PBEsol+D3(BJ) predicts that α-N [Pa3̄] has a volume per atom of 23.2 A^3/atom.
GGA-PBEsol predicts that the Hf-Cd compound HfCd [P4/nmm] has a volume per atom of 20.6 A^3/atom.
GGA-PBEsol predicts that SnGe3C2 [P3m1] (at 2.5 GPa) has a volume per atom of 16.4 A^3/atom.
r2SCAN+D3(BJ) predicts that PtSnS₂Te₂ [P3m1] (+1% biaxial strain in the (0001) plane) has a volume per atom of 25.3 A^3/atom.
PET-OMAD-S (machine-learned potential) predicts that Al₃NPAs [Cm] has a volume per atom of 17.1 A^3/atom.
r²SCAN predicts that In2Al5P4As3 [R3m] has a volume per atom of 23.0 A^3/atom.
PET-OMAD-S (machine-learned potential) gives Al₂GaNP₂ [P3m1] a volume per atom of 16.8 A^3/atom.
rSCAN gives ScAl₂B₆ (scandium aluminum boride) [P6/mmm] a volume per atom of 8.9 A^3/atom.